Simulation summary

Sr₂InNbO₆ (P2₁/c, #14), Ti(Nb), under the most favorable growth conditions for the defect / r2SCAN with HSE06 band edges (remark: further charges may be stable) / formation energy with Fermi level at valence band top (charge 0) 1.49 eV / formation energy with Fermi level at valence band top (charge -1) 2.65 eV
LaZnSbO (P4/nmm, #129), Ho(La), under the most favorable growth conditions for the defect / r2SCAN with HSE06 band edges / formation energy with Fermi level at valence band top (charge 0) 0.25 eV
scheelite strontium tungstate, V(W), under the most favorable growth conditions for the defect / r2SCAN with HSE06 band edges / formation energy with Fermi level at valence band top (charge +2) 1.00 eV / formation energy with Fermi level at valence band top (charge +1) 2.51 eV / formation energy with Fermi level at valence band top (charge -1) 8.56 eV / formation energy with Fermi level at valence band top (charge -2) 12.34 eV
BaSbO₂Cl (Cmcm, #63), Cl(O), under the most favorable growth conditions for the defect / r2SCAN with HSE06 band edges / formation energy with Fermi level at valence band top (charge +1) 0.24 eV
HfGe₂O₆ (C2/c, #15), Ge(Hf), under the most favorable growth conditions for the defect / r2SCAN with HSE06 band edges / formation energy with Fermi level at valence band top (charge +1) -0.13 eV / formation energy with Fermi level at valence band top (charge 0) 0.95 eV / formation energy with Fermi level at valence band top (charge -1) 5.97 eV / formation energy with Fermi level at valence band top (charge -2) 10.78 eV
Sr2DyNbO6 (P21/c), V on Nb's site, in the growth that favours it most / r2SCAN with HSE06 band edges (remark: further charges may be stable) / formation energy with Fermi level at valence band top (charge +1) 0.31 eV / formation energy with Fermi level at valence band top (charge 0) 1.30 eV / formation energy with Fermi level at valence band top (charge -1) 4.51 eV / formation energy with Fermi level at valence band top (charge -2) 8.51 eV
titanium dioxide(B) (C2/m, #12), C(O), 4i site at (0.26, 0, 0.15), under the growth conditions most favorable for the defect / r2SCAN with HSE06 band edges (remark: further charges may be stable) / formation energy with Fermi level at valence band top (charge +4) -8.11 eV
ilmenite zinc metastannate, Sn(Zn), under the most favorable growth conditions for the defect / r2SCAN with HSE06 band edges (remark: further charges may be stable) / formation energy with Fermi level at valence band top (charge 0) 0.80 eV
Ba₂NdSbO₆ (R3̄, #148), Nd(Ba), under the most favorable growth conditions for the defect / r2SCAN with HSE06 band edges / formation energy with Fermi level at valence band top (charge +1) -1.96 eV / formation energy with Fermi level at valence band top (charge -1) 6.90 eV
Ca₂HfO₄ (Pbam, #55), Caᵢ, under the most favorable growth conditions for the defect / r2SCAN with HSE06 band edges (remark: further charges may be stable) / formation energy with Fermi level at valence band top (charge +1) -0.04 eV
LiScO2 (I41/amd), N on O's site, in the growth that favours it most / r2SCAN with HSE06 band edges / formation energy with Fermi level at valence band top (charge +2) -0.48 eV
Pb₃GeO₅ (P2₁, #4), Sb(Ge), under the most favorable growth conditions for the defect / r2SCAN with HSE06 band edges / formation energy with Fermi level at valence band top (charge +1) -0.84 eV / formation energy with Fermi level at valence band top (charge 0) 1.50 eV / formation energy with Fermi level at valence band top (charge -1) 3.41 eV
Ca₄GeN₄ (P2₁/c, #14), Geᵢ, under the most favorable growth conditions for the defect / r2SCAN with HSE06 band edges / formation energy with Fermi level at valence band top (charge +2) 0.34 eV
Pb3ZrTi2O9 (Pmm2), Eu on Pb's site, site 1a at 0 0 0, in the growth that favours it most / r2SCAN with HSE06 band edges / formation energy with Fermi level at valence band top (charge 0) 0.21 eV
rhombohedral barium titanate, La(Ba), under the most favorable growth conditions for the defect / r2SCAN with HSE06 band edges (remark: further charges may be stable) / formation energy with Fermi level at valence band top (charge +1) -3.38 eV
R-niobium pentoxide (C2/m, #12), V(Nb), under the most favorable growth conditions for the defect / r2SCAN with HSE06 band edges / formation energy with Fermi level at valence band top (charge 0) 6.11 eV / formation energy with Fermi level at valence band top (charge -1) 7.46 eV / formation energy with Fermi level at valence band top (charge -2) 9.94 eV / formation energy with Fermi level at valence band top (charge -5) 17.69 eV